Computed values

At the PET-MAD-S 1.6 (machine-learned potential) level, W<sub>3</sub>MoC<sub>4</sub> (space group Cmm2) shows a bulk modulus of 312 GPa.